Simulation summary

When the band of the torsion of SH bonded to Mo (one mode per cell) at the reacting site after the step O-MoCl4* + H2S → O-MoCl3(SH)* + HCl (earlier: MoCl5 binds at O-H and loses Cl as HCl) on hydroxylated α-cristobalite SiO$_{2}$(101) (single silanols, 4.9 OH/nm²) (simulation cell of 1.6 nm²) is calculated with rev-vdW-DF2 (remark: not checked against measurements; the product may have lower forms), the infrared intensity per cell for polarization perpendicular to the surface is 12 km/mol.